DFT results

r2SCAN+rVV10 run on W2Nb3C5 (P-6m2), on the lattice of W2Mo3C5 finished: mean density of states in a window of roughly ±0.2 eV centred on E_F = 0.455 states/eV per atom
DFT (PBEsol) run on Zr4GeC2S (P-6m2) finished: mean density of states in a window of roughly ±0.2 eV centred on E_F = 0.338 states/eV per atom, shear modulus (VRH average) = 107.7 GPa, modulus of elasticity (Hill average) = 265.5 GPa, C11 = 288.1 GPa, C12 = 94.98 GPa, C13 = 107.0 GPa
DFT (r2SCAN) run on cubic CuZn3Te4 (P-43m), (110) plane strained biaxially by +2% (remark: doubtful: the k-mesh, or the interpolation on it, may be too coarse) finished: mean density of states in a window of roughly ±0.2 eV centred on E_F = 0.491 states/eV per atom
SCAN run on Mg2HfZrAu4 (P4/mmm) finished: mean density of states in a window of roughly ±0.2 eV centred on E_F = 0.464 states/eV per atom
DFT (r2SCAN) run on orthorhombic In3AlSbN3 (Pmm2) (remark: doubtful) finished: mean density of states in a window of roughly ±0.2 eV centred on E_F = 0.113 states/eV per atom
TM run on orthorhombic Cu2CdSnS2Te2 (Fmm2) finished: mean density of states in a window of roughly ±0.2 eV centred on E_F = 0.054 states/eV per atom
WC run on Sc3GaN (Pm-3m) finished: mean density of states in a window of roughly ±0.2 eV centred on E_F = 0.441 states/eV per atom
DFT (PBEsol) run on hexagonal TiCu2 (P6/mmm), cell parameters taken from TiAg2 finished: mean density of states in a window of roughly ±0.2 eV centred on E_F = 0.969 states/eV per atom, average electron speed at the Fermi level = 3.312 10⁵ m/s
HISS run on cubic CaPdAg4 (F-43m) finished: mean density of states in a window of roughly ±0.2 eV centred on E_F = 0.241 states/eV per atom
r2SCAN-L run on rhombohedral Pb2ZrNbO6 (R3m) finished: mean density of states in a window of roughly ±0.2 eV centred on E_F = 0.415 states/eV per atom
DFT (PBEsol) run on cubic Rh3Sn (Pm-3m) finished: mean density of states in a window of roughly ±0.2 eV centred on E_F = 1.075 states/eV per atom, average electron speed at the Fermi level = 3.196 10⁵ m/s, shear modulus (VRH average) = 70.97 GPa, modulus of elasticity (Hill average) = 193.2 GPa, C11 = 271.3 GPa, C12 = 211.7 GPa
r2SCAN+SOC run on WC-type zirconium monosulfide (P-6m2), (10-10) plane strained biaxially by +2% finished: mean density of states in a window of roughly ±0.2 eV centred on E_F = 0.070 states/eV per atom, E_strain = 12.08 meV/atom, mean in-plane stress σ_∥ (positive = tensile) = 5.399 GPa